Q: What does DFT-r2SCAN give for wurtzite-kesterite Cu₂ZnSiS₄?
A: The bulk modulus is 86 GPa.

Q: What does DFT-r2SCAN give for orthorhombic ordered TiGa₁.₅Al₀.₅ (space group #65)?
A: The bulk modulus is 117 GPa.

Q: What does DFT-r2SCAN give for Y2FeAl4Ge2 (space group I4/mmm)?
A: The bulk modulus is 92 GPa.

Task: estimate the r2SCAN+rVV10 result for monoclinic C1 N1 S2 Sc4 (space group #10).
Answer: bulk modulus 143 GPa

Task: estimate the r2SCAN+rVV10 result for trigonal Be1 Cd4 Te5 (space group #156).
Answer: bulk modulus 44 GPa

Q: What does DFT-r2SCAN give for rhombohedral O56 Ti1 V16 Zr7 (space group #148)?
A: The bulk modulus is 25 GPa.

Task: estimate the r2SCAN+rVV10 result for In3GaSb4 (space group P-43m).
Answer: bulk modulus 48 GPa

Q: What does r2SCAN+rVV10 give for orthorhombic Ag2 Si1 Te3 (space group #36)?
A: The bulk modulus is 48 GPa.

Task: estimate the r2SCAN+U result for trigonal Cr1 O6 Sc1 Te1 (space group #150).
Answer: bulk modulus 183 GPa

Task: estimate the DFT-r2SCAN result for monoclinic Ir1 O16 Si7 (space group #5).
Answer: bulk modulus 31 GPa

Q: What does r2SCAN+U+rVV10 give for monoclinic Mn1 O6 Rb1 W1 Y1 (space group #4)?
A: The bulk modulus is 72 GPa.

Task: estimate the DFT-r2SCAN result for NiIn2 (space group I4/mmm).
Answer: bulk modulus 93 GPa

Task: estimate the DFT-r2SCAN result for orthorhombic Co2 Si3 Th3 (space group #63).
Answer: bulk modulus 115 GPa

Task: estimate the r2SCAN+U result for orthorhombic Mg2 Mo1 O4 (space group #61).
Answer: bulk modulus 167 GPa

Task: estimate the DFT-r2SCAN result for zinc-blende ZnPo.
Answer: bulk modulus 42 GPa

Q: What does r2SCAN+rVV10 give for tetragonal Cu2 Rb2 S4 Zr1 (space group #132)?
A: The bulk modulus is 37 GPa.